{"compound": "Hf2Al", "space_group": "P63/mmc", "method": "DFT-HSE06", "theoretical band-gap energy [eV]": 0.0}